Calculated properties

formula, space group, system, method, remark, result, experimental value
Tl2CoMnO6, R3, -, r²SCAN+U, -, bulk elastic modulus 142 GPa, -
BNH, Cmcm, -, r²SCAN+rVV10, -, formation enthalpy -0.84 eV atom⁻¹, -
Cu6PbO8, Fm-3m, "temperature: 300, grain: 50", r²SCAN+U, without scattering by spins, "lattice thermal conductivity along the most conductive direction at 300 K (BTE, r2SCAN+U) 15.47 W/m·K; κl,avg (300 K, isotopically pure, BTE, r²SCAN+U) 15.85 W/m·K; κph,a (300 K, r2SCAN+U BTE) 15.47 W/m·K; lattice thermal conductivity along the b axis at 300 K (BTE, r2SCAN+U) 15.47 W/m·K; c-axis lattice thermal conductivity at 300 K from the Boltzmann transport equation with r2SCAN+U 15.47 W/m·K", -
CaYbSe2, R-3m, -, hybrid DFT (HSE06), -, net magnetic moment μ 0.00 μB/atom, -
magnesium antimonide, I41/acd, -, hybrid DFT (HSE06), -, calculated E_gap 1.74 eV, "Mg3Sb2 (α, P-3m1): band gap 0.82 eV (298 K)"
Tl5CdZrLu, P4/mmm, (112) facet, DFT (r2SCAN), -, surface energy 0.60 J/m^2, -
ZnSc2B6, Cmmm, -, DFT (r2SCAN), -, mass per unit volume 4.21 g cm⁻³; energy relative to competing phases 63 meV/atom; atomization energy per atom 5.73 eV atom⁻¹; electronic DOS g(EF) 0.18 per eV per atom, -
TaCuO3, C2/m, (11-1) facet, r²SCAN+U, perhaps lowered by a distortion, surface energy 0.76 J/m^2, -
Mg2Cu3SbO6, R-3c, -, Boltzmann equation in r²SCAN, -, "relative coherence contribution to the lattice thermal conductivity at 300 K (r2SCAN) 3.00 %; κL,max/κL,min at 300 K (r2SCAN, BTE) 1.23; κ_lat along the lowest-conductivity axis (T = 300 K, BTE, r²SCAN) 14.37 W/m·K; mean fractional phonon linewidth ⟨Γ/ω⟩ at T = 300 K from r²SCAN 1.1 %; orientation-averaged phonon thermal conductivity at 300 K from r²SCAN Boltzmann transport calculations 15.47 W/m·K", -
rock-salt scandium nitride, Fm-3m, -, "derived from AMSET without the carriers' screening of phonons (r²SCAN's bands fitted to HSE06's, with spin-orbit coupling), and from the phonons' Boltzmann equation (r²SCAN)", -, "figure of merit zT at 900 K and optimal electron doping, with κl scaled from its 300 K value 0.15", -
CuPd2Li3H9, R-3m, -, DFT (r2SCAN), -, bulk elastic modulus 50 GPa, -
La2Li2Se3, R-3m, -, r²SCAN+rVV10, -, mass per unit volume 5.26 g cm⁻³; energy relative to competing phases 19 meV/atom; atomization energy per atom 4.71 eV atom⁻¹; electronic DOS g(EF) 0.28 per eV per atom, -